First-principles data

hydroxylated α-cristobalite SiO$_2$(101) (single silanols, 4.9 OH/nm²), band of the Si-O stretch of OH bonded to Si (the higher in wavenumber of 2 such; one mode per cell) at the reacting site after the step O-SiH3* + H2O → O-SiH2(OH)* + H2 (earlier: SiH3(NiPr2) binds at O-H and loses NiPr2 as HNiPr2), in-plane cell area of 1.6 nm²; PBEsol (remark: not checked against measurements; the product may have lower forms); infrared intensity (per cell, field normal to the surface) 61 km/mol